| compound | symmetry | system | theory | remark | result |
|---|---|---|---|---|---|
| I on Se's site in free-standing monolayer 2H-MoSe2 | - | - | HSE | not checked against measurements | charge-neutral formation energy, solid I and solid Se references 2.04 eV |
| α-cristobalite SiO2(101) surface with 4.9 single silanol groups per nm² | - | surface O atom (bonded to H, and to C of the adsorbate; accepting an H bond from O, donating an H bond to O; 1.0 Å above the adsorbate-free surface's top heavy atom) beside reacted C2H2 (turned into C2H3O (with OH from the slab, on Si)), θ = 0.61 nm⁻² | r2SCAN on r2SCAN+rVV10 geometries | other products may be lower | Q_Bader of O (ground state) -1.24 e; final-state partial charge on O from Bader analysis, including the charge of the core hole -0.76 e |
| otherwise clean Si(001)-2×1, with one C atom in the nearest like top site that isn't bonded to the site | - | reaction SiH2Cl* → SiHCl* + H* (decomposition of an adsorbed fragment; the group's H moves to a surface Si atom that is three or more bonds from its site, and its Si atom bonds to a surface C atom that is two bonds from its site) at the two atoms of one dimer (Si-SiH2Cl and Si-Cl), 2.36 nm² cell | transition-state theory on HSE06-D3(BJ)//r2SCAN+rVV10 | r2SCAN+rVV10 missed its lab check on barriers; a lower path may exist; its electronic state is in doubt; the reference surface relaxed to a lower form | log10(k/s⁻¹) at 400 °C 1.2; log10(k/s⁻¹) at 600 °C 3.8; log10(k/s⁻¹) at 800 °C 5.5; log10(k/s⁻¹) at 1000 °C 6.6 |
| HfSiO4 | I41/amd | C(i) diffusion, path: the lowest for long-range travel along one line, charge -2 | r²SCAN | a rival form or path lies close; not checked against measurements | ΔP_min, lowest principal value of the transition-state elastic dipole tensor less the orientational average of the ground-state one (P > 0 for expansion) -22.8 eV; middle principal value of the elastic dipole difference between the transition state and the orientational average of the ground state, positive for expansion -7.9 eV; max. principal value of the migration dipole tensor, transition state minus orientational average of the ground state (> 0 for expansion) -0.1 eV |
| Pd2In3 | P-3m1 | - | PBEsol + Boltzmann transport | the same calculation in r2SCAN missed its lab check | ρa(673 K), phonon-limited 18.3 micro-ohm cm; ρph along the c axis at 673 K 28.0 micro-ohm cm; direction-averaged phonon-limited resistivity at 673 K 20.7 micro-ohm cm |
| β-Si3N4 | - | H at an interstitial site neighboring a P-on-Si substitution (H(i)–P(Si)), charge +1, spin 1/2, about C1 symmetry, nucleus: Si with 4 N at 1.73 to 1.74 Å, 2.66 Å from the atom with the most spin | PBEsol on HSE06 geometries | this charge is never the stable one | Voronoi atomic spin population ρ 0.000 electrons |
| an adlayer of dmbd on Ru(10-15) | - | 1.35 nm² cell, dmbd: 2,3-dimethylbutadiene | rev-vdW-DF2 | - | work function at an adsorbate density of 0.7 nm⁻² 4.37 eV; average Bader charge per adsorbate at a coverage of 0.7 nm⁻² -0.37 e; work function at an adsorbate density of 1.5 nm⁻² 3.98 eV; average Bader charge per adsorbate at a coverage of 1.5 nm⁻² -0.42 e; work function at an adsorbate density of 2.2 nm⁻² 3.68 eV; average Bader charge per adsorbate at a coverage of 2.2 nm⁻² -0.44 e |
| Cu2O(100) with 5.6×10¹⁴ cm⁻² bridging OH (copper native oxide model) | - | reaction OH* + AcOH → OAc* + H2O (AcOH = acetic acid), 10 Pa gas pressure, 1.43 nm² cell | transition-state theory on rev-vdW-DF2//r2SCAN+rVV10 | this method missed its lab check on sticking probabilities | Arrhenius activation energy of the reaction from the adsorbed state at 250 °C 0.44 eV; base-10 logarithm of the unimolecular rate constant from the adsorbed state in s⁻¹ at 250 °C 8.3; decadic logarithm of the reverse reaction rate constant, k in s⁻¹, at 250 °C 11.6; log10 of the reaction probability at 250 °C -2.3 |
| Si-I | - | Ta at an interstitial site (Ta(i)), spin-3/2 center with charge +2 and near-Td symmetry | HSE | sensitive to the k-mesh | total silicon spin population 1.86 electrons; total tantalum spin population 1.14 electrons |
| dissociation step *CHNH → *CH + *NH on the (111) facet of Al3Sc terminated by both Al and Sc | - | - | harmonic transition-state theory on rev-vdW-DF2 | this method missed its lab check on barriers | log10 kf(200 °C) in s⁻¹ 5.9; log10 kf(300 °C) in s⁻¹ 7.2; log10 kf(400 °C) in s⁻¹ 8.1; log10 kb (s⁻¹ per site, unit coverages) at 300 °C -0.5 |
| substitutional C on one Si site 3.0 Å below the Si-terminated NiSi2(111) surface | - | C moves off-site on relaxation | BEEF-vdW on rescaled rev-vdW-DF2 geometries | the same calculation in rev-vdW-DF2 missed its lab check on pure metals; a whole plane shifted sideways, so it may depend on the slab's size | substitution energy of C for Si (C referenced to gas-phase CH4 minus 2 H2, Si to solid Si) 4.76 eV |
| In-Ga-Zn oxide (amorphous, 3:1:2 metal atomic ratio) | - | Zn atom (bonded to 4 O; 3.64 Å from the defect) at an O vacancy (charge +2; the missing O was bonded to 1 In, 1 Ga and 2 Zn; nearest metals Zn at 2.0 Å, Zn at 2.3 Å, In at 2.6 Å, Ga at 2.6 Å and In at 3.3 Å) | r²SCAN | not checked against measurements; a learned potential made the glass; without the cell's charged background, about 0.2 eV higher per unit of positive charge; with the core hole its sign may differ | initial-state Zn 1s binding energy relative to the average for zinc in the defect-free film -0.57 eV; defect-induced initial-state shift in the Zn 1s binding energy of the same atom -0.03 eV |
| reaction SiN(CH3)2* + H* → HN(CH3)2* + Si* on Si/Ti-terminated C54-TiSi2(131) (axes a < b < c) | - | - | r2SCAN+rVV10//rev-vdW-DF2 | the same calculation in rev-vdW-DF2 missed its lab check | barrier height from the separately adsorbed reactants 1.19 eV |
| ceria (CeO2) | Fm-3m | Ba on Ce's site | DD-RSH-CAM | r2SCAN misplaces the host's 4f levels | trap level Et − Ev (+2/0) 1.60 eV; trap depth Ec − Et (+2/0) 3.53 eV; trap level Et − Ev (0/−2) 1.82 eV; trap depth Ec − Et (0/−2) 3.31 eV |
| TiN/Al0.67Sc0.33N/TiN stack in short circuit ((0001)-oriented wurtzite film, Ti-terminated (111) electrodes) | - | 8 cation planes thick, ordered alloy with zigzag chains of the rarer cation, rock-salt TiN strained to fit the film, abrupt single-domain model, with 2/3 N added for each outermost cation at its top interface, polarized away from the top interface, planes counted from the interface that the polarization points away from | r2SCAN+rVV10 | not checked against measurements; the electrode is strained by up to 5.6%; an electrode reconstructed | Fermi-level density of states of cation layer 1 0.0034 per eV per cation; Fermi-level density of states of cation layer 2 0.00038 per eV per cation; Fermi-level density of states of cation layer 3 4.2e-05 per eV per cation; Fermi-level density of states of cation layer 4 5.9e-05 per eV per cation; Fermi-level density of states of cation layer 5 0.00035 per eV per cation; Fermi-level density of states of cation layer 6 0.0017 per eV per cation |
| reaction TaI5(g) + 7/3 [AlCl3]2(g) + 7 H2(g) → Al3Ta(s) + 5/3 AlI3(g) + 14 HCl(g) | - | - | CCSD(T) with measured sublimation enthalpies and rev-vdW-DF2's formation energy of the solid | - | ΔH(298 K) of reaction 14.73 eV |